Relaxed structures from a DFT study of the reaction Bi (adatom) + Si (top layer) → Bi (top layer) + Si (adatom) (incorporation of an adatom) on clean Si(001)-2×1, strained by +3.0% in its plane

They can include metastable forms and reference structures, such as a clean host or a free molecule. Learned potentials proposed many of the starting structures, and made any amorphous part.

A slab (BiH32Si112, net moment 1 μB), relaxed in r2SCAN+rVV10 with the first 64 atoms held:
145
Lattice="15.836 0 0 0 15.836 0 0 0 25" pbc="T T F"
H 1.98 0.826 6
H 5.939 0.826 6
H 9.898 0.826 6
H 13.857 0.826 6
H 1.98 3.134 6
H 5.939 3.134 6
H 9.898 3.134 6
H 13.857 3.134 6
H 1.98 4.785 6
H 5.939 4.785 6
H 9.898 4.785 6
H 13.857 4.785 6
H 1.98 7.093 6
H 5.939 7.093 6
H 9.898 7.093 6
H 13.857 7.093 6
H 1.98 8.743 6
H 5.939 8.743 6
H 9.898 8.743 6
H 13.857 8.743 6
H 1.98 11.052 6
H 5.939 11.052 6
H 9.898 11.052 6
H 13.857 11.052 6
H 1.98 12.703 6
H 5.939 12.703 6
H 9.898 12.703 6
H 13.857 12.703 6
H 1.98 15.011 6
H 5.939 15.011 6
H 9.898 15.011 6
H 13.857 15.011 6
Si 1.98 1.98 6.942
Si 5.939 1.98 6.942
Si 9.898 1.98 6.942
Si 13.857 1.98 6.942
Si 1.98 5.939 6.942
Si 5.939 5.939 6.942
Si 9.898 5.939 6.942
Si 13.857 5.939 6.942
Si 1.98 9.898 6.942
Si 5.939 9.898 6.942
Si 9.898 9.898 6.942
Si 13.857 9.898 6.942
Si 1.98 13.857 6.942
Si 5.939 13.857 6.942
Si 9.898 13.857 6.942
Si 13.857 13.857 6.942
Si 0 1.98 8.273
Si 3.959 1.98 8.273
Si 7.918 1.98 8.273
Si 11.877 1.98 8.273
Si 0 5.939 8.273
Si 3.959 5.939 8.273
Si 7.918 5.939 8.273
Si 11.877 5.939 8.273
Si 0 9.898 8.273
Si 3.959 9.898 8.273
Si 7.918 9.898 8.273
Si 11.877 9.898 8.273
Si 0 13.857 8.273
Si 3.959 13.857 8.273
Si 7.918 13.857 8.273
Si 11.877 13.857 8.273
Si 7.891 0.001 9.591
Si 11.923 0.004 9.593
Si 15.819 0.001 9.601
Si 3.975 3.96 9.595
Si 7.889 3.958 9.616
Si 11.889 3.958 9.611
Si 15.788 3.961 9.585
Si 4.007 7.919 9.6
Si 7.897 7.917 9.6
Si 11.917 7.914 9.603
Si 15.818 7.917 9.603
Si 3.981 11.88 9.602
Si 7.872 11.874 9.606
Si 11.895 11.874 9.6
Si 15.8 11.88 9.598
Si 4.001 15.834 9.595
Si 1.999 0.01 10.838
Si 9.91 0.006 10.812
Si 1.951 3.962 10.817
Si 2.001 7.911 10.837
Si 9.909 7.905 10.842
Si 1.967 11.88 10.839
Si 9.884 11.854 10.843
Si 9.891 3.956 10.887
Si 5.948 0.002 11.012
Si 13.872 0.017 11.019
Si 5.918 3.964 11.011
Si 13.849 3.967 11.006
Si 5.957 7.92 11.027
Si 13.871 7.909 11.023
Si 5.922 11.882 11.037
Si 13.844 11.884 11.012
Si 9.9 1.944 12.145
Si 1.974 1.992 12.107
Si 1.975 5.93 12.11
Si 2 9.9 12.117
Si 9.867 9.87 12.134
Si 2 13.858 12.12
Si 9.877 13.864 12.078
Si 9.889 5.95 12.161
Si 5.91 1.985 12.376
Si 13.886 2.002 12.391
Si 5.93 5.933 12.399
Si 13.873 5.929 12.408
Si 5.946 9.897 12.414
Si 13.853 9.902 12.381
Si 5.953 13.875 12.413
Si 13.842 13.87 12.392
Si 3.832 1.905 13.607
Si 7.991 1.93 13.583
Si 11.8 1.959 13.595
Si 0.129 2.11 13.627
Si 0.128 5.815 13.632
Si 8.016 5.893 13.605
Si 11.779 5.939 13.619
Si 3.837 6.016 13.611
Si 3.85 9.799 13.613
Si 11.767 9.843 13.602
Si 0.108 9.913 13.587
Si 8.037 9.978 13.616
Si 0.104 13.849 13.59
Si 8.078 13.808 13.596
Si 11.725 13.897 13.588
Si 3.854 13.965 13.617
Si 1.03 0.057 14.306
Si 2.938 3.961 14.317
Si 1.03 7.868 14.308
Si 10.804 11.864 14.332
Si 3.148 11.882 14.438
Si 8.73 3.9 14.638
Si 11.053 3.938 14.649
Si 0.858 11.881 14.645
Si 11.179 0.023 14.817
Si 11.193 7.897 14.81
Si 8.585 15.812 14.77
Si 8.584 11.898 14.911
Si 3.249 0.021 14.953
Si 0.711 3.961 15.033
Si 3.252 7.905 14.952
Bi 8.497 7.923 15.346
Si 9.828 0.984 16.406
